Simulation summary

| Crystal | Space group | System | Theory | Remark | Result |
|---|---|---|---|---|---|
| (100)-oriented CuMgSe2 surface | Pmn2_1 | d_slab = 4.0 Å | DFT-LDA | - | DOS within ~0.2 eV of E_F 0.641 states/eV per atom |
| Al2CS | R3m | (11-20) surface, 10.4 Å film | DFT (r2SCAN) | - | electron affinity (EA) 3.59 eV |
| NaGaS2 | I-42d | - | DFT (PBEsol) | - | cell length a 6.354 angstrom; c lattice constant 9.046 angstrom |
| (100)-oriented TiZrSi2 surface | Pmn2_1 | d_slab = 7.4 Å | DFT (PBE) | - | DOS within ~0.2 eV of E_F 0.600 states/eV per atom |
| MnKS2 | C2/c | - | PET-OMat-S (machine-learned potential) | - | mean atomic volume 24.6 Å3/atom |
| CuAgBr2 | P-4m2 | - | DFT (PBE) | - | mass density 5.073 g/cc; avg. NN distance r_NN 2.548 angstrom; mean bond length at the Ag site for 4-fold coordination 2.727 angstrom; mean bond length at the Cu site for 4-fold coordination 2.489 angstrom |
| Zr2Zn4SiGeN8 | P1 | - | DFT (PBE) | doubtful | directional harmonic mean hole mass ⟨1/m_h*⟩⁻¹ 2.966 m0 |
| (110)-oriented PtLi2Sb surface | F-43m | d_slab = 4.5 Å | DFT (PBE) | - | surface energy γ 0.56 J m⁻² |